First-principles data

Calculations on a surface N atom (bonded to 2 Si, and to Si of the adsorbate; level with the adsorbate-free surface's top heavy atom) beside reacted SiMe3Cl (split into C3H9Si (on N) and Cl (on Si)) on bare β-Si3N4(10-10) (coverage 0.76 per nm²) with HSE06 ΔSCF on r2SCAN+rVV10 geometries (remark: its lab check passed, but had no case like this; other products may be lower) yield a N 1s binding energy (referenced to the vacuum level of the adsorbate-free surface, calibrated to one measured line) of 402.98 eV and a N 1s chemical shift referenced to the substrate's own N 1s line of -0.61 eV.
With HSE06-D3(BJ)//r2SCAN+rVV10, we obtain for the etch step (*Si)2SiCl2 + Br(g) → (*Si)SiBrCl2 + *Si• (Br• breaking the Si-Si back bond; once the site has reacted with 1 Cl2) on Si(100)-(2×1) slab fully Cl-capped at the dimers, one Cl per dimer atom (cell area 1.18 nm²) (remark: this method missed its lab check on barriers; includes the strain of a crowded layer; semilocal DFT tends to lower or remove radicals' barriers; the path was followed in a higher electronic state; without the halogen atom's spin-orbit coupling) a transition-state energy relative to the separated reactants of -0.07 eV.
Calculations on the aqueous oxidation of the Si-Sb bond of SiH2(OH)-SbH2 (a cluster model of antimony-doped silicon) by H2O2 with HF (3 further explicit waters, etchant at 1 mol/L, its parts already together, one-step oxidation) with LC-ωPBE-D3(BJ)/SMD//B3LYP-D4 (remark: this method missed its lab check; the change with temperature is unreliable) yield a per-bond log10 TST rate (rate in s⁻¹) for 1 M preassociated etchant at T = 80 °C of -4.0.
With r2SCAN+rVV10, we obtain for a Ti atom (bonded to 4 O, and to O of the surface) of intact adsorbed Ti(OMe)4 on hydroxylated m-HfO$_{2}$($\bar{1}$11) with terminal and bridging OH coverages of 2.3 and 2.3 nm⁻² (surface coverage 0.76 nm⁻²) (remark: a bond of the surface opens) a shortest Ti-O bond distance of 1.79 Å, a longest Ti-O bond distance of 1.91 Å, a Ti(adsorbate)-O(surface) bond distance of 1.93 Å and a vertical position with respect to the top non-H surface atom prior to adsorption of 0.7 Å.
Calculations on the reaction Al(CH3)(Cp)* → Al(CH3)* + (Cp)* on Al/Ru-terminated RuAl(110) with optB88-vdW//rev-vdW-DF2 (remark: the same calculation in rev-vdW-DF2 missed its lab check; an adsorbate's ring lies on the surface, and has nearly left its metal) yield an intrinsic activation energy of the surface step, from the adsorbed reactant of 0.10 eV.
Calculations on the reaction Cu(hfac)(cod)* → Cu(CF3C(O)CC(CF3)O)(cod)* + H* on Al/Cu-terminated η2-CuAl(001) (axes b < c < a) (cod: 1,5-cyclooctadiene, hfac: hexafluoroacetylacetonate) with rev-vdW-DF2 (remark: this method missed its lab check; it probably has a faster way to split) yield a TS energy vs. gas-phase reactant of -0.84 eV.
With PBE0-D3(BJ)/SMD//B3LYP-D4, we obtain for the SiH(SiH$_{3}$)$_{2}$-SiH$_{3}$ + HO$_{2}$⁻ reaction in water (Si–Si bond oxidation, silicon cluster model) (with 1 more explicit water and 1 M etchant, oxidation over multiple steps) (remark: this method missed its lab check; in ωB97M-V/SMD it lies below a neighboring minimum, so is no barrier from that side; with so few waters the separated reactants lie too high, so the etchant seems too reactive) a G(TS1) − G(separated reactants) for Si–O formation at 25 °C of 31.7 kJ mol⁻¹.
Calculations on the gas-phase dissociation AsCl2(hmds)⁻ → AsCl2⁻ + hmds (hmds: bis(trimethylsilyl)amido) with ωB97M-V//ωB97X-D3(BJ) (remark: not checked against measurements; a ground state's spin is unsure) yield a fragmentation energy at 0 K of 3.10 eV.
Calculations on the pre-reaction complex of the gas-phase protolysis MoH$_{3}$Cl + H$_{2}$ → MoH$_{4}$ + HCl (triplet state) with r2SCAN-D4//ωB97X-D3(BJ) (remark: not checked against measurements) yield an enthalpy minus the summed enthalpies of the isolated reactants, all at 298 K of -46.6 kJ mol⁻¹.
Calculations on the reaction Rh(MeCp)* → Rh(cyclo[C(CH2)CHCHCHCH])* + H* on Rh(100) with optB88-vdW//rev-vdW-DF2 (remark: the same calculation in rev-vdW-DF2 missed its lab check; a ligand is bound by another atom than usual; an adsorbate's ring lies on the surface, and has nearly left its metal; the barrier may be too low, as DFT didn't follow the whole path) yield an intrinsic activation energy of the surface step, from the adsorbed reactant of 0.55 eV.
With HSE06, we obtain for an As vacancy near the interface of pseudomorphic Al$_{0.25}$Ga$_{0.75}$As on GaAs(001) (GaAs side of interface 1, depth 9.2 Å, 4 Ga first neighbours) (remark: one site in one model; a metastable level; this method missed its lab check) a thermodynamic charge transition level ε(+1/0) referenced to the Al$_{0.25}$Ga$_{0.75}$As valence band maximum of 0.89 eV, a thermodynamic transition level (+1/0), energy below the conduction band edge of Al$_{0.25}$Ga$_{0.75}$As of 0.68 eV, a thermodynamic charge transition level ε(0/-1) referenced to the GaAs valence band maximum of 0.60 eV, a thermodynamic transition level (0/-1), energy below the conduction band edge of GaAs of 0.65 eV, a thermodynamic charge transition level ε(0/-1) referenced to the Al$_{0.25}$Ga$_{0.75}$As valence band maximum of 0.74 eV and a thermodynamic transition level (0/-1), energy below the conduction band edge of Al$_{0.25}$Ga$_{0.75}$As of 0.83 eV.
With r2SCAN+rVV10, we obtain for the band of the bend of CH bonded to two C and Mo (mixed with the C-C stretch of CH bonded to two C and Mo; the highest in wavenumber of 6 such; one mode per cell) at the reacting site after the step aniline → NHPh* + H* (aniline dissociates at a bond to H) on bare Mo(110) (1.1 nm² cell) (remark: such values missed their lab check in r2SCAN+rVV10; the product may have lower forms) a wave number (harmonic) of 1374 cm-1.
With r2SCAN with semicore states, we obtain for an In atom (bonded to 5 O at 2.13 to 2.16 Å) in amorphous multicomponent oxide with In, Ga and Zn cations in a mole ratio of 3:1:1 (quenched sample no. 6, free of defects) (remark: such values missed their lab check, which had only other elements; a learned potential made the glass) a QCC C_Q for In-115 of 239 MHz.
With B3LYP-D4/C-PCM, we obtain for the first transition state in the aqueous oxidation of the Si-H bond of Si(OSiH3)(SiH3)2-H (a cluster model of silicon's native oxide) by peracetic acid with HF (3 further explicit waters, etchant at 1 mol/L, its parts already together, multistep oxidation; at this point: Si-O forms and 3 H transfers) a r(Si–H_leaving) of 1.538 Å, a modulus of the imaginary frequency ω$_{i}$ of 72 cm-1, a length of the partially formed Si-O bond of 2.126 Å and an attack angle relative to the bond to the leaving group of 173 deg.
Calculations on the reaction N2H4* → NH2NH* + H* on Ru(0001) precovered with 5.9 CH3 per nm² (1.02 nm² cell) with rev-vdW-DF2 (remark: not checked against measurements) yield a reaction energy E$_{rxn}$, non-interacting separate adsorbates of -0.58 eV.
Calculations on N on O's site near the interface of amorphous SiO2 on amorphous InGaZnO4 (5.5 Å into the amorphous SiO2 from interface 1, at a site bonded to 2 Si) with HSE06 (remark: one site in one model; one charge is only metastable; this method missed its lab check) yield a vertical defect level above the valence band edge of amorphous InGaZnO$_{4}$, charge state -1 to 0 of 1.47 eV, a reorganization energy in the final charge state, q = -1 → 0 of 1.39 eV and an offset ΔQ of the potential energy minima in the configuration coordinate diagram, 0/-1 of 2.8 amu^½ Å.